DFT results

| compound | space group | case | functional | result |
|---|---|---|---|---|
| Rb2Ag2HfTe4 | P42/mcm | - | HSE06 | computed direct gap Eg^dir 2.33 eV |
| BaCaBe4N4 | P4/nbm | - | HSE06 | computed direct gap Eg^dir 2.75 eV |
| RaGa4O7 | P63/m | - | r²SCAN | E_form -2.29 eV/atom |
| Ca3Pt2 | P4/mbm | (210) surface plane | r²SCAN | surface energy per unit area 0.84 J/m2 |
| BaNd4Os5Si15 | I4 | (100) surface plane | r²SCAN | electron work function 4.13 eV |
| Pd2Sc23Ga7O48 | P1 | - | HSE06 | computed bandgap energy 2.64 eV |
| Ag2ZnBe3Al2Te8 | P1 | - | HSE06 | computed bandgap energy 2.36 eV |
| MgIn2Ti(BO3)4 | P-1 | - | HSE06 | magnetization M 0.00 μB per atom |